Simulation summary

## NaGeO(AsO4) in C2/c, no. 15
r2SCAN shifted to the HSE06 gap results
real part of the refractive index for E ∥ a at 589 nm: 1.79
real part of the refractive index for E ∥ b at 589 nm: 1.82
refractive index at 589 nm normal to the ab plane: 1.84